DFT results

Calculations on a free-standing (111) film of 2 cation layers cut from brookite (Pbca) TiO2 (indexed on a 9.2 × 5.4 × 5.1 Å cell, bare) with LDA on r2SCAN+rVV10 geometries (remark: not checked against measurements) yield a surface energy γ (mean of both faces) of 1.12 J/m2 and an absolute vacuum-level difference between the two surfaces of 0.10 eV. With r2SCAN+rVV10, we obtain for a freestanding (010)-oriented monoclinic Hf0.5Zr0.5O2 (P21/c) thin film with a thickness of 6 cation layers (cations ordered in alternating Hf and Zr planes, 2 HCl per surface, in-plane cell area 27 Å²) (remark: not checked against measurements) a surface energy γ (mean of both faces, relative to the crystal and free HCl at 0 K) of -0.13 J/m2, an energy measured from the monoclinic (P21/c) bulk and a reservoir of free HCl at 0 K of -36.2 meV per cation and an E_ads per HCl on the clean slab (negative if exothermic) of -1.508 eV. Calculations on a freestanding (001)-oriented monoclinic HfO2 (P21/c) thin film with a thickness of 6 cation layers (1x2 slab supercell without adsorbates) with LDA on r2SCAN+rVV10 geometries (remark: not checked against measurements) yield a surface energy γ (mean of both faces) of 1.87 J/m2, a relative energy ΔE referenced to monoclinic P21/c bulk of 512.7 meV per cation and an absolute vacuum-level difference between the two surfaces of 0.00 eV. Calculations on a freestanding ZrO2 membrane with (100) faces and 6 cation layers, derived from the antipolar orthorhombic Pbca polymorph (Miller indices based on a 10.1 × 5.3 × 5.1 Å unit cell, replacement of 3 O with 2 N, 1 such per 27 Å² cell on each surface) with LDA on r2SCAN+rVV10 geometries (remark: not checked against measurements) yield a surface energy γ (mean of both faces, relative to the crystal and free NH3 and H2O at 0 K) of 4.80 J/m2, an E − E_ref (ref.: bulk monoclinic P21/c with isolated NH3 and H2O at 0 K) of 1361.7 meV per cation, a parent-crystal ΔE vs. bulk monoclinic (P21/c) of 26.4 meV per cation, a total energy change from the clean film per replacement of 3 O by 2 N, with NH3 uptake and H2O release (exothermic if negative) of 4.756 eV and an absolute vacuum-level difference between the two surfaces of 0.00 eV. Calculations on an isolated ZnO(10-10) slab of 6 cation planes built from the P6_3mc wurtzite phase (2×1 cell, with 1 × (3 O replaced by 2 N) on each face per 34 Å² cell) with r2SCAN on r2SCAN+rVV10 geometries (remark: not checked against measurements) yield a surface energy γ (mean of both faces, relative to the crystal and free NH3 and H2O at 0 K) of 3.18 J/m2, an energy relative to the bulk wurtzite (P63mc) phase and free NH3 and H2O at 0 K of 555.3 meV per cation, a total energy change from the clean film per replacement of 3 O by 2 N, with NH3 uptake and H2O release (exothermic if negative) of 4.320 eV and an absolute vacuum-level difference between the two surfaces of 0.01 eV. Calculations on a (0 1 0)-oriented surface of RhSi (space group Pnma) (axes: 5.6 × 3.1 × 6.4 Å) with RPBE//rev-vdW-DF2 (remark: not checked against measurements) yield a surface energy γ of 1.57 J/m2. Calculations on a (2 1 0)-oriented surface of PdAl (space group P213) (outer planes as cut: AlPd/Pd/Al/Al at depths of 0.0/0.2/0.3/0.4 Å) with r2SCAN+rVV10//rev-vdW-DF2 (remark: not checked against measurements) yield a surface energy γ of 1.92 J/m2.